Calculated properties

Ca₃InO in Pm3̄m (at 2 GPa) was studied in r²SCAN, where its length of lattice vector a equals 4.806 Å, its mass per unit volume equals 3.755 g/cm^3, its nearest-neighbor distance averaged over all atoms equals 2.602 Å, its distance from indium to the closest atom in its first coordination shell equals 3.399 Å, its longest In–neighbour distance in the first coordination sphere equals 3.399 Å and its volumetric change equals -3.409 %.
Within r²SCAN+D3(BJ), W2SnS3Se3 in Cm is found to have a V/N of 21 A^3/atom.
Within r²SCAN, BeTe₃Zn₂ in Cc is found to have an average ε∞ of 7.535 and a mean long-wavelength refractive index of 2.745.
Within GFN1-xTB (tight binding), ordered GaP₀.₅As₀.₂₅Sb₀.₂₅ in I4̄2m is found to have an elastic stiffness constant C44 of 39.67 GPa, a Poisson's ratio (Voigt–Reuss–Hill average) of 0.285, a hardness (Vickers, empirical estimate) of 4.757 GPa, an aggregate compressional wave velocity VP of 4.775 km s⁻¹, a S-wave velocity of the polycrystalline material of 2.618 km s⁻¹ and an elastic-constant Debye temperature TD of 300.1 K.